1. ordered Hf0.5Zr0.5O2 (Pc), Ga_Hf–Sc_Hf complex, an ordered alloy: HSE (remark: Ga_Hf–Sc_Hf(-4) can rearrange into a lower defect; some electrons of Ga_Hf–Sc_Hf(-4) may be the host's own; the host may rearrange around Ga_Hf–Sc_Hf(-4)) net spin moment (charge -4) 0 μB
2. arsenopyrite-type RhP2, V_P center, site 4e at 0.34 0.62 0.13: r2SCAN with HSE06 band edges (remark: further charges may be stable) zero phonon line (hole capture at charge 0) 0.44 eV, relaxation energy (hole capture at charge 0) 0.07 eV, emission peak if radiative (hole capture at charge 0) 0.37 eV, emission width at 300 K (hole capture at charge 0) 0.14 eV
3. CaSn2O4 (Imma), (001) surface, terminated by Sn over 2 O, from the bulk band edges: r²SCAN ionization potential 3.6 eV
4. SrPdAs (P6_3/mmc), (10-10) surface, terminated by As (out of PdAs) over Pd (out of PdAs) and 2 Sr: r²SCAN outer atoms move out from slab middle (As) -0.19 Å